Q: What does r2SCAN + spin-orbit coupling give for AuCu3-type YSn<sub>3</sub> (remark: not checked against measurements; the phonons aren't converged)?
A: The dimensionless electron–phonon coupling λ<sub>el</sub>-ph is 1.47, the transport EPC constant λ<sub>tr</sub> is 1.59 and the logarithmic average phonon frequency ω<sub>log</sub> is 6.78 meV.

Task: estimate the RPBE result for YPd<sub>2</sub>Si<sub>2</sub> (I4/mmm, No. 139) (remark: not checked against measurements).
Answer: dimensionless electron–phonon coupling λ<sub>el</sub>-ph 0.377, λ<sub>tr</sub> (∥ a) 0.428, c-axis transport electron–phonon coupling constant 0.376 and logarithmic average phonon frequency ω<sub>log</sub> 15.9 meV

Q: What does r2SCAN + spin-orbit coupling give for SrCu<sub>2</sub>Si<sub>2</sub> (I4/mmm, No. 139) (remark: not checked against measurements)?
A: The dimensionless electron–phonon coupling λ<sub>el</sub>-ph is 0.298, the λ<sub>tr</sub> (∥ a) is 0.319, the c-axis transport electron–phonon coupling constant is 0.302 and the logarithmic average phonon frequency ω<sub>log</sub> is 20.3 meV.

Task: estimate the r²SCAN result for C40 NbSi2 (P6222) (remark: not checked against measurements).
Answer: dimensionless electron–phonon coupling λ<sub>el</sub>-ph 0.370, λ<sub>tr</sub> (∥ a) 0.372, c-axis transport electron–phonon coupling constant 0.332 and logarithmic average phonon frequency ω<sub>log</sub> 28.1 meV

Q: What does RPBE give for CuAuSn (I4/mmm, No. 139) (remark: not checked against measurements)?
A: The dimensionless electron–phonon coupling λ<sub>el</sub>-ph is 0.562, the λ<sub>tr</sub> (∥ a) is 0.576, the c-axis transport electron–phonon coupling constant is 0.532 and the logarithmic average phonon frequency ω<sub>log</sub> is 6.33 meV.